r²SCAN predicts that Fe2Rh4Pt3 [P-1] has a 3d-projected electron count per Fe site in the occupied bands of 6.4, a centroid of the occupied Fe 3d PDOS (EF = 0) of -3.61 eV, a 4d-projected electron count per Rh site in the occupied bands of 8.3, a centroid of the occupied Rh 4d PDOS (EF = 0) of -2.75 eV, a 5d-projected electron count per Pt site in the occupied bands of 8.9 and a centroid of the occupied Pt 5d PDOS (EF = 0) of -3.81 eV.
r²SCAN predicts that MoCrB [Pnma] has a Cr–B nearest-neighbor distance of 2.15 angstrom and a Mo–B nearest-neighbor distance of 2.32 angstrom.